First-principles data

Compound & Symmetry & System & Functional & Calculated band gap [eV] \\
\hline
orthorhombic HfS8VW2 & Pmm2, #25 & (1,1) superlattice & r²SCAN+rVV10 & 0.00 \\
YInCO & P63mc & - & WC & 1.19 \\